Simulation summary

At the PET-OMAD-S (machine-learned potential) level, tetragonal AgCd2AlSe4 in I-42m, #121 shows a bulk modulus of 54 GPa.
At the PET-OMat-S (machine-learned potential) level, tetragonal Zr4W in I4/m, #87 shows a bulk modulus of 88 GPa.